r2SCAN run on orthorhombic BaTaAsO5 (Pnma) finished: V/N = 15.7 Å³ per atom